{"formula": "bare W(110)", "case": "reaction ZrCp(NMe2)3 → C11H22N3Zr* + H* (by C-H scission; ZrCp(NMe2)3 = (cyclopentadienyl)tris(dimethylamido)zirconium) at a full inhibitor layer of butanethiol (bound by BuSH → C4H9S* + ½ H2; 6.1 per nm²), 1.48 nm² cell", "xc": "rev-vdW-DF2//r2SCAN+rVV10", "remark": "not checked against measurements; from a constrained structure, not a true saddle", "saddle-point energy relative to the isolated reactants [eV]": 6.89, "transition-state energy relative to the adsorbed state [eV]": 7.34, "shift of the transition-state energy by the inhibitor, inhibited less uninhibited surface, each at its best site [eV]": 9.85}
{"formula": "a-HfO₂ slab with 6.7 surface OH per nm²", "case": "reaction O-[C3H9Si]* + GaCl3 → O-GaCl2* + [C3H9Si]Cl at a full inhibitor layer of (dimethylamino)trimethylsilane (bound by SiMe3(NMe2) + H* → SiC3H9* + C2H7N; 2.5 per nm²), less one molecule per cell,, surface cell area 1.19 nm²", "xc": "r2SCAN+rVV10", "remark": "not checked against measurements; one patch of a glass that a learned potential made", "saddle-point energy relative to the isolated reactants [eV]": 0.28, "reaction energy with the products still adsorbed, referenced to the separated reactants [eV]": -0.52, "net reaction energy with reactants and products at infinite separation [eV]": 0.04}